First-principles data

rev-vdW-DF2 gives adsorbed SiH2I2 on Si-terminated tetragonal MoSi2(112) (remark: this method missed its lab check) an adsorption energy ΔE_ads (exothermic negative) of -0.64 eV and a ΔEf (vs. HI(g), SiH4(g), H2(g)) of -1.97 eV. r²SCAN predicts that migration of the Si_Zn–V_Zn pair in B4 zinc oxide (path: the lowest for long-range travel within one plane, charge 0) (remark: not checked against measurements) has a diffusion energy barrier of 2.57 eV. transition-state theory with Eckart tunneling on ωB97M-V//ωB97X-D3(BJ) gives the gas-phase insertion RhH(CO)4 + SiH2 → Rh(SiH3)(CO)4 (remark: this method missed its lab check on rates; a lower saddle may exist; overstated, as the saddle lies below the reactants; may be far slower at low pressure) a log10 k at 100 °C (high-pressure limit, k in cm³ molecule⁻¹ s⁻¹) of -9.4, a log10 k at 200 °C (high-pressure limit, k in cm³ molecule⁻¹ s⁻¹) of -9.6, a log10 k at 300 °C (high-pressure limit, k in cm³ molecule⁻¹ s⁻¹) of -10.1 and a log10 k at 400 °C (high-pressure limit, k in cm³ molecule⁻¹ s⁻¹) of -10.5. ωB97M-V//ωB97X-D3(BJ) gives gaseous TiCpBr (name: bromo(cyclopentadienyl)titanium) (remark: not checked against measurements; a ground state's spin is unsure) an EA_ad of 0.54 eV and an E(neutral) − E(anion) at the anion's equilibrium geometry of 0.56 eV. optB88-vdW//rev-vdW-DF2 gives Ni(CH3NC(CH3)NCH2)* on Ni/Si-terminated NiSi(111) (remark: the same calculation in rev-vdW-DF2 missed its lab check) a ΔEf [Ni(s), CH4(g), NH3(g), H2(g) reference] of 2.03 eV. PBEsol + Landauer transport gives the (11-24) twin boundary of TaN with the WC structure (remark: the same calculation in r2SCAN missed its lab check on pure metals' clean boundaries; sensitive to the cell, as the crystal has few channels) a RA product of 162 fΩ m², a R̄ of 85.1 % and a G/A (Landauer) of 0.005242 ×10¹⁵ S/m². PBEsol predicts that the band of the C-C stretch of CH bonded to two C and Hf (mixed with the skeletal bend at Hf bonded to five C, N and two O; the lower in wavenumber of 2 such; one mode per cell) at the reacting site after the step O-H* + O-Hf(C5H5)(NMe2)2* → (O)2Hf(C5H5)(NMe2)* + HNMe2 (earlier: HfCp(NMe2)3 binds at O-H and loses NMe2 as HNMe2) on a-SiO2 terminated by OH at an areal density of 4.1 nm⁻² (cell area 1.5 nm²) (remark: not checked against measurements; one small patch, and a learned potential made the glass; the product may have lower forms; rough, from few k-points) has a per-cell infrared absorption intensity summed over x and y in the surface plane of 1.5 km/mol. LAK on r2SCAN geometries gives an In atom (bonded to 5 O; 3.72 Å from the defect) at an O vacancy holding one H (charge -1; as H on metal; the missing O was bonded to 2 Ga and 1 Zn; nearest metals Ga at 1.7 Å, Ga at 1.9 Å, Zn at 2.4 Å, Ga at 2.6 Å and Ga at 3.7 Å) in amorphous indium gallium zinc oxide with an atomic ratio of In:Ga:Zn = 2:1:1 (remark: such values missed their lab check, which had only other elements; a learned potential made the glass; the structure isn't a minimum in HSE06; metals trap two of the electrons, and in HSE06 such forms are almost never as stable as charge +1; the sign means little, as η is near 1) a quadrupole coupling constant C_Q of ¹¹⁵In of 185 MHz.